[DFT (PBEsol)] TiSnO4 (Cmm2): modulus of elasticity in shear = 93 GPa, modulus of elasticity = 238 GPa